Simulation summary

Within rev-vdW-DF2, the reaction MoI4* + SiI3* → MoI3* + SiI4* on the Si-terminated Mo5Si3(110) surface (remark: close to its periodic image, so may depend on the cell's size; the saddle is only one stage's, and another may be higher; DFT didn't follow the whole path) is found to have a Mo-I separation at the saddle point for the dissociating bond of 2.79 Å, an iodine-silicon distance in the activated complex (bond being formed) of 2.97 Å, a magnitude of the TS imaginary frequency with the slab atoms held fixed of 12 1/cm, a net Bader charge of the adsorbate at the transition state of -0.79 e and a zero-point energy correction to the forward activation energy of -0.02 eV.

The reaction O-AlCl2* + H2O → O-AlCl(OH)* + HCl (co-reactant's ligand exchange; following O-H* + AlCl3 → O-AlCl2* + HCl; the grafted Al is bonded to one O and two OH of the surface) on hydroxylated (0001) surface of α-Al2O3 with a bridging OH density of 15.3 nm⁻² (surface cell area 1.37 nm²) was studied in r²SCAN+rVV10 (remark: the saddle covers only part of the step), where its change in activation energy on including ZPE, with the adsorbed state as the initial state equals -0.04 eV and its ΔZPE of the transition state relative to the separated reactants equals 0.08 eV.

Within RPBE, GaAs [F-43m] (in biaxial tension in (100), equal strains in the plane, free along its normal) is found to have a true stress averaged over the two in-plane directions at ε_biax = 12% of 7.69 GPa, a true stress averaged over the two in-plane directions at ε_biax = 14% of 8.32 GPa, a true stress averaged over the two in-plane directions at ε_biax = 16% of 8.85 GPa, a true stress averaged over the two in-plane directions at ε_biax = 18% of 9.19 GPa, a true stress averaged over the two in-plane directions at ε_biax = 20% of 9.40 GPa and a true stress averaged over the two in-plane directions at ε_biax = 22% of 9.37 GPa.

the surface reaction TiBr4* + AlCl3* → AlBrCl3* + TiBr3* on the Al-terminated γ-TiAl(110) surface was studied in harmonic transition-state theory on r²SCAN+rVV10//rev-vdW-DF2 (remark: the same calculation in rev-vdW-DF2 missed its lab check on barriers; close to its periodic image, so may depend on the cell's size; the slab's lower magnetic state isn't used; further bonds break past the saddle), where its lg(kf/s⁻¹) at 200 °C, site-normalised, unit coverages equals 2.3, its lg(kf/s⁻¹) at 300 °C, site-normalised, unit coverages equals 4.0 and its lg(kf/s⁻¹) at 400 °C, site-normalised, unit coverages equals 5.2.

the gas-phase bond fission of PtF6 yielding PtF5 + F was studied in B2GP-PLYP-D3(BJ)//ωB97X-D3(BJ) (remark: not checked against measurements), where its bond strength (BDE, 0 K) equals 2.23 eV.

The reaction Mo(C6H6)2 → C12H11Mo* + H* (by C-H scission) on Cu2O(100) with a bridging OH density of 5.6 nm⁻², as a model of the native oxide on Cu (lateral cell area 1.43 nm², under 10 Pa of gas) was studied in transition-state theory on r²SCAN+rVV10 (remark: this method missed its lab check on sticking probabilities; a lower path may exist), where its kB T² d ln k/dT for the reaction from the adsorbed state at 250 °C equals 1.51 eV, its log10 of the prefactor of the reaction from the adsorbed state in s⁻¹ at 250 °C equals 13.1, its log10 k_fwd (k_fwd in s⁻¹, adsorbed reactant) at 250 °C equals -1.4 and its decadic logarithm of the reverse reaction rate constant, k in s⁻¹, at 250 °C equals -2.8.

the gas-phase reaction W(OEt)6 + NH3 → W(NH2)(OEt)5 + EtOH was studied in ωB97M(2)//PBE0-D3(BJ) (remark: not checked against measurements; the barrier from the reactants' complex may be much higher), where its single-step enthalpy of the transition state relative to separated reactants at 298 K equals 103.3 kJ/mol.

gaseous Ag(C2H4) (name: (ethylene)silver) was studied in PBE0-D3(BJ)//ωB97X-D3(BJ) (remark: not checked against measurements), where its ionization energy without geometry relaxation equals 6.42 eV, its adiabatic ionisation energy equals 6.08 eV, its EA_v equals 0.61 eV, its adiabatic electron affinity (AEA) with the anion as a loose complex of fragments equals 1.15 eV and its vertical detachment energy of the anion (weakly bound fragments) equals 1.20 eV.